DFT results

1. In3GaO6 [R3], (0001) biaxial strain, ε = -1%: DFT-PBEsol total energy per atom referenced to zero strain 2.770 meV per atom, average in-plane normal stress (+ tensile, − compressive) -3.512 GPa
2. HfNbTi2O8 [Cm], -0.8% biaxial strain in the (100) plane: SevenNet-l3i5 (machine-learned potential) total energy per atom referenced to zero strain 1.174 meV per atom, average in-plane normal stress (+ tensile, − compressive) -1.750 GPa
3. Ce2MnN2Cl2 [I4/mmm], +3% uniaxial deformation along [001]: MACE-MPA-0 (machine-learned potential) total energy per atom referenced to zero strain 0.171 meV per atom, axial stress under uniaxial loading (tensile positive) -0.497 GPa
4. PbSi3C4 [P3m1], uniaxially strained by +1.5% along [11-20], zero transverse strain: MACE-MPA-0 (machine-learned potential) total energy per atom referenced to zero strain 2.828 meV per atom, axial stress under uniaxial loading (tensile positive) 4.776 GPa
5. GeSiO4 [P-421m], -1.2% biaxial strain in the (100) plane: PET-OMat-S (machine-learned potential) total energy per atom referenced to zero strain 3.506 meV per atom, average in-plane normal stress (+ tensile, − compressive) -5.730 GPa
6. strontium titanate [P6_3/mmc], +2% uniaxial deformation along [1-100]: MACE-MPA-0+D3(BJ) (machine-learned potential) total energy per atom referenced to zero strain 1.499 meV per atom, axial stress under uniaxial loading (tensile positive) 3.264 GPa
7. In2Ga4ScAlSe12 [P1], (010) biaxial strain, ε = +0.75%: PBEsol0 (remark: doubtful: it includes the strain energy of another functional's geometry) total energy per atom referenced to zero strain 0.998 meV per atom
8. hexagonal-diamond germanium, [11-20], [0001] shear strain component = +3.6%: Tersoff (force field) total energy per atom referenced to zero strain 4.879 meV per atom, shearing stress 1.907 GPa
9. B3 beryllium selenide, -2.4% uniaxial deformation along [111]: DFT-PBEsol total energy per atom referenced to zero strain 5.199 meV per atom, axial stress under uniaxial loading (tensile positive) -3.896 GPa
10. wurtzite magnesium oxide, (0001) biaxial strain, ε = +2.25%: rigid-ion Morse (force field) (remark: doubtful: it relaxed to a cell whose proportions differ from the given one's by over 8%) total energy per atom referenced to zero strain -16.86 meV per atom, average in-plane normal stress (+ tensile, − compressive) -10.96 GPa
11. In5N2As3 [C2], (001) biaxial strain, ε = -1%: LAK total energy per atom referenced to zero strain 2.156 meV per atom, average in-plane normal stress (+ tensile, − compressive) -1.275 GPa
12. Ir2GeSi2 [I4/mmm], (001) biaxial strain, ε = +2.25%: PET-OMat-S (machine-learned potential) total energy per atom referenced to zero strain 11.93 meV per atom, average in-plane normal stress (+ tensile, − compressive) 4.839 GPa
13. Sc3In2N5 [R-3m], +2% uniaxial deformation along [0001]: PET-OMAD-S+D3(BJ) (machine-learned potential) total energy per atom referenced to zero strain 4.712 meV per atom, axial stress under uniaxial loading (tensile positive) 6.668 GPa
14. W2SSeTe2 [P3m1], under biaxial strain of +3% in the (0001) plane, other dimensions fixed: SevenNet-0+D3(BJ) (machine-learned potential) total energy per atom referenced to zero strain 19.76 meV per atom, average in-plane normal stress (+ tensile, − compressive) 4.702 GPa
15. InGaCuO4 [R3m], +1% uniaxial deformation along [0001]: SevenNet-l3i5 (machine-learned potential) total energy per atom referenced to zero strain 0.214 meV per atom, axial stress under uniaxial loading (tensile positive) 0.562 GPa
16. InGaSe2, sheet, +3% biaxial strain in its plane: BLYP total energy per atom referenced to zero strain 11.97 meV per atom, average in-plane stress (tensile positive) 1.670 N/m